| compound | case | method | remark | result |
|---|---|---|---|---|
| orthorhombic (Pca2_1) Hf0.5Zr0.5O2(111) ferroelectric capacitor with Ru(0001) electrodes at zero bias | 6 cation planes thick, ordered alloy, hcp Ru strained to fit the film, abrupt single-domain model, polarization counted from cubic fluorite, with 1/2 O added for each outermost cation at its top interface, polarized away from the top interface | r2SCAN+rVV10 | not checked against measurements; includes any change in the interface's reconstruction | uncorrected change in energy on oxygen uptake by the stoichiometric interface, with O2 at 0 K as reference -2.53 eV per O added |
| amorphous mixed oxide of indium, gallium and zinc in the atomic proportions 1:3:2 | O atom (bonded to 1 In, 1 Ga and 1 Zn; 2.63 Å from the defect) at an O vacancy holding one H (charge +1; as H on metal; the missing O was bonded to 1 In, 1 Ga and 2 Zn; nearest metals Ga at 1.7 Å, Zn at 2.1 Å, Zn at 2.3 Å, In at 2.8 Å and Ga at 3.5 Å) | r2SCAN meta-GGA | not checked against measurements; a learned potential made the glass; without the cell's charged background, about 0.2 eV higher per unit of positive charge; with the core hole its sign may differ | ΔE_B(O 1s, initial state) with respect to the pristine-film O average 0.04 eV; initial-state ΔBE(O 1s) vs. the same atom without the defect 0.48 eV |
| gaseous ZnH(NEtMe) | name: (ethylmethylamido)hydridozinc | PBE0-D3(BJ)//ωB97X-D3(BJ) | not checked against measurements | vertical ionization energy 7.51 eV; ionization energy (adiabatic) 7.32 eV |
| gas-phase dissociative electron attachment e⁻ + Al2Me6 → AlMe3⁻ + AlMe3 | - | ωB97M-V//ωB97X-D3(BJ) | not checked against measurements | E_th (thermochemical, 0 K) 1.04 eV |